transition state of the gas-phase protolysis NbH3Cp2 + HI → NbH2Cp2I + H2, singlet path; ωB97X-D3(BJ); Nb-H distance (breaking bond): 2.62 Å; Nb-H Mayer bond order (breaking bond): 0.15; H-I distance (breaking bond): 2.71 Å; H-I Mayer bond order (breaking bond): 0.03; Nb-I distance (forming bond): 3.57 Å; Nb-I Mayer bond order (forming bond): 0.38
gas-phase protolysis NbH3Cp2 + HCOOH → NbH2(HCOO)Cp2 + H2; ωB97X-D3(BJ); Nb-H distance (reacting bond in the first reactant): 1.74 Å; Nb-H Mayer bond order (reacting bond in the first reactant): 0.85; Hirshfeld charge on the Nb in the first reactant: 0.41 e; H-O distance (reacting bond in the second reactant): 0.97 Å; H-O Mayer bond order (reacting bond in the second reactant): 0.95
gaseous NbHEt4, name: tetraethylhydridoniobium; ωB97X-D3(BJ); Nb-H distance (center to ligand): 1.745 Å; shortest Nb-C distance (center to ligand): 2.135 Å; longest Nb-C distance (center to ligand): 2.176 Å; smallest C-Nb-C angle: 86 degrees; largest C-Nb-C angle: 136 degrees; smallest C-Nb-H angle: 74 degrees